Mn3Al8O18 (R-3) / r2SCAN+U, at 300 K with vibrations / vibrationally corrected r²SCAN+U equilibrium volume at 300 K 8.78 Å³ per atom